Calculated properties

When an added Bi atom in a-La<sub>2</sub>O<sub>3</sub> (mean over cells' lowest sites) is calculated with HSE06 on r²SCAN geometries (remark: not checked against measurements; a learned potential made the glass; this method may prefer other sites), the transition level (3+/+) above E<sub>v</sub> is 2.32 eV and the transition level (+/-) above E<sub>v</sub> is 2.89 eV.
When nickel in an interstitial position in monoclinic HfO<sub>2</sub> (net spin 1 μB at charge +1 and 0 μB at charge 0) is calculated with r2SCAN meta-GGA (remark: this method missed its lab check), the donor level (+/0) above E<sub>v</sub> is 3.33 eV and the donor ionization energy (+/0) is 1.25 eV.
When magnesium on a lattice site adjacent to hydrogen in an interstitial position in cubic diamond (C) (in its lowest form at each charge) is calculated with DD-r²SCAN (remark: the spin is unsure), the donor level (+/0) above E<sub>v</sub> is 1.29 eV, the pressure coefficient of ε(+1/0) − E<sub>V</sub> is -1 meV/GPa and the pressure coefficient of E<sub>C</sub> − ε(+1/0) is 7 meV/GPa.
When substitutional chlorine on the oxygen site adjacent to substitutional germanium on the aluminum site in α-Al<sub>2</sub>O<sub>3</sub> (R-3c, #167) (in its lowest form at each charge) is calculated with HSE06 hybrid DFT (remark: not checked against measurements), the acceptor ionization energy (0/-) is 7.01 eV, the pressure coefficient of ε(0/-1) − E<sub>V</sub> is 21 meV/GPa and the pressure coefficient of E<sub>C</sub> − ε(0/-1) is 30 meV/GPa.
When substitutional molybdenum on the gallium site in beta-Ga<sub>2</sub>O<sub>3</sub> (C2/m, #12) (on the Ga site with 4 O neighbours at a mean 1.84 Å, net spin 0 μB at charge +3 and 1 μB at charge +2, in a metastable form at charge +2) is calculated with DD-r²SCAN, the triple donor level (3+/2+) above E<sub>v</sub> is 2.25 eV and the triple donor level (3+/2+) below E<sub>c</sub> is 3.29 eV.
We ran r2SCAN meta-GGA on antisite silicon on the carbon sublattice adjacent to oxygen in an interstitial position in 4H-CSi (P6<sub>3</sub>mc, #186) (on the quasi-cubic site of C, net spin 1 μB at charge +3 and 0 μB at charge +2) (remark: one charge is never the lowest (negative U); one charge would lose its carrier to a band; this method missed its lab check) and found that its triple donor level (3+/2+) above E<sub>v</sub> is -0.15 eV and its triple donor level (3+/2+) below E<sub>c</sub> is 2.76 eV.
When Al on Si's site next to interstitial Cr in diamond cubic Si (Fd-3m) (in its lowest form at each charge) is calculated with r2SCAN meta-GGA, the donor level (+/0) above E<sub>v</sub> is 0.13 eV, the pressure coefficient of ε(+1/0) − E<sub>V</sub> is 1 meV/GPa and the pressure coefficient of E<sub>C</sub> − ε(+1/0) is -19 meV/GPa.
We ran HSE06 hybrid DFT on boron in an interstitial position in ordered Ga<sub>0.75</sub>Al<sub>0.25</sub>P (P-43m, #215) (an ordered alloy) (remark: a lower state may be missing; this method missed its lab check) and found that its transition level (+/-) above E<sub>v</sub> is 1.56 eV and its transition level (+/-) below E<sub>c</sub> is 0.72 eV.
We ran G0W0 from r²SCAN + r²SCAN relaxation energies on interstitial B in zinc-blende GaP (F-43m) (remark: a lower state may be missing; a charge may not be stable; not converged with the cell's size; not checked against measurements) and found that its donor level (+/0) above E<sub>v</sub> is 1.67 eV and its acceptor ionization energy (0/-) is 1.56 eV.
When substitutional titanium on the zirconium site adjacent to an oxygen self-interstitial in monoclinic O<sub>2</sub>Zr (P2<sub>1</sub>/c, #14) (in its lowest form at each charge) is calculated with DD-r²SCAN (remark: not checked against measurements), the transition level (0/2-) above E<sub>v</sub> is 2.66 eV, the pressure coefficient of ε(0/-2) − E<sub>V</sub> is -19 meV/GPa and the pressure coefficient of E<sub>C</sub> − ε(0/-2) is 21 meV/GPa.
When Mg on Si's site next to Si on N's site in β-Si3N4 (P63/m) (on the N site with 3 Si neighbours at a mean 1.74 Å, net spin 1 μB at charge +2 and 0 μB at charge +1, in a metastable form at charge +1) is calculated with DD-r²SCAN (remark: it has rearranged away from the named sites), the double donor level (2+/+) above E<sub>v</sub> is 3.82 eV and the double donor level (2+/+) below E<sub>c</sub> is 3.13 eV.
We ran DD-r²SCAN on Ge on Cd's site in zinc-blende CdTe (F-43m) (in its lowest form at each charge) (remark: not checked against measurements) and found that its donor level (+/0) above E<sub>v</sub> is 0.86 eV, its pressure coefficient of ε(+1/0) − E<sub>V</sub> is 23 meV/GPa and its pressure coefficient of E<sub>C</sub> − ε(+1/0) is 60 meV/GPa. In the lab, CdTe (F-43m) shows a defect level below the conduction band of 0.95 eV (for Ge, deep donor, Cd site).